CH3 on O-precovered Ru(0001) (11.8 O/nm²), surface cell area 1.02 nm² by rev-vdW-DF2 -> net Bader charge on the adsorbate -0.11 e, work function change on adsorption -0.14 eV, highest harmonic wavenumber of the adsorbate 3045 cm-1
Ni(CH3N(CH3)CH2C(CH3)O) adspecies on the Al-terminated (100) surface of NiAl by rev-vdW-DF2 -> net Bader charge on the adsorbate -2.71 e, work function change on adsorption (one adsorbate per 1.0 nm²) -0.70 eV, highest harmonic wavenumber of the adsorbate 3067 cm-1
Al(hfac)(CH3) adsorbed on Rh(100), hfac: hexafluoroacetylacetonate by rev-vdW-DF2 -> net Bader charge on the adsorbate -0.16 e, work function change on adsorption (one adsorbate per 1.82 nm²) 0.03 eV, highest harmonic wavenumber of the adsorbate 3082 cm-1
Cu(CF3C(O)CC(CF3)O)(vtms) adsorbed on Al/Cu-terminated θ-CuAl2(101), vtms: vinyltrimethylsilane, SiC5H12 by rev-vdW-DF2 (remark: a bond is so stretched that an adsorbate may be little more than its pieces) -> net Bader charge on the adsorbate -2.02 e, work function change on adsorption (one adsorbate per 1.88 nm²) -0.05 eV, highest harmonic wavenumber of the adsorbate 3127 cm-1
Ir(MeCp)(cod) adsorbed on Ir(111) precovered with 7.4 O per nm², 1.61 nm² cell, cod: 1,5-cyclooctadiene by rev-vdW-DF2 (remark: includes a transfer of charge that depends on the cell, and is probably overstated) -> net Bader charge on the adsorbate 0.51 e, work function change on adsorption -1.52 eV, highest harmonic wavenumber of the adsorbate 3158 cm-1
SiH2CH3 on IrSi(011) (axes b < a < c), Si termination, precovered with 19.1 Ir per nm², surface cell area 1.57 nm² by rev-vdW-DF2 (remark: an adsorbed state may be short-lived) -> net Bader charge on the adsorbate 0.52 e, work function change on adsorption -0.11 eV, highest harmonic wavenumber of the adsorbate 3014 cm-1
SiH2Cl2 on TaSi2(10-12) with Si termination and an Cl precoverage of 9.2 per nm², surface cell area 1.53 nm² by rev-vdW-DF2 (remark: the surface itself rearranges; the layer rearranges into a lower form than its reference; it may split as it lands; may include a further rebuilding of the surface; the layer is metastable) -> net Bader charge on the adsorbate 0.00 e, work function change on adsorption 0.01 eV, highest harmonic wavenumber of the adsorbate 2227 cm-1